Ir(PF3)4(ads) on N-precovered Ir(111) with an N areal density of 3.7 × 10^14 cm⁻², supercell area of 1.61 nm² / rev-vdW-DF2 (remark: an adsorbed state may be short-lived) / nearest-neighbor distance from adsorbate Ir to surface Ir 2.89 Å / minimum adsorbate–surface P–Ir distance 2.30 Å / longest iridium-phosphorus bond length in the adsorbate 2.44 Å / longest fluorine-phosphorus bond length in the adsorbate 1.75 Å